Simulation summary

We ran PBEsol on MoPd3 [P63/mmc] and found that its density of states within about 0.4 eV of the Fermi level is 0.970 states/eV per atom, its shear modulus (Hill average) is 93.85 GPa, its Young's modulus (Hill average) is 248.9 GPa, its elastic constant C11 is 386.7 GPa, its elastic constant C12 is 186.6 GPa and its elastic constant C13 is 146.5 GPa.
When monoclinic KRbLaYTe$_{2}$S$_{2}$ [P2/m] is calculated with HSE06, the transverse speed of sound in a polycrystal is 2.206 km/s and the elastic Debye temperature is 224.8 K.
When beta-BaHfP$_{2}$O$_{8}$ is calculated with r2SCAN+rVV10, the mean electron mass is 0.74 electron masses.
We ran PET-OMat-S (machine-learned potential) on trigonal VWCN [P3m1] and found that its lowest optical phonon at the zone centre (negative if imaginary) is 229.7 cm⁻¹.
When tetragonal SrCu$_{2}$O$_{2}$ [I4$_{1}$/amd] is calculated with PBEsol+D3, the volume is 13.9 Å³ per atom.
We ran r2SCAN+SOC on orthorhombic CdSi [Cmcm] and found that its density of states within about 0.4 eV of the Fermi level is 0.308 states/eV per atom.
We ran LDA on tetragonal SrMgZrPt$_{2}$ [I$\bar{4}$m2] (lattice parameters set to SrMgTiPt$_{2}$ values) and found that its density of states within about 0.2 eV of the Fermi level is 0.832 states/eV per atom.
We ran PBEsol on trigonal TaWTi$_{2}$C$_{4}$ [P3m1] and found that its energy of formation is -0.23 eV per atom.
When orthorhombic CdHg$_{2}$ZnTeS$_{3}$ [Amm2] is calculated with GAM, the volume is 28.5 Å³ per atom.
When Sr2OIBr [Ima2] (ε_biax = +0.75% in the (100) plane) is calculated with r2SCANh, the computed smallest direct gap is 4.712 eV, the energy relative to the unstrained cell is 0.425 meV/atom and the mean in-plane stress, positive in tension is 0.293 GPa.
When trigonal MgYIr$_{2}$Ga$_{2}$ [P$\bar{3}$m1] is calculated with PBEsol, the bulk modulus is 119 GPa.
When monoclinic CdHgZn$_{2}$S$_{4}$ [Cm] is calculated with Stillinger-Weber (force field), the volume is 22.3 Å³ per atom.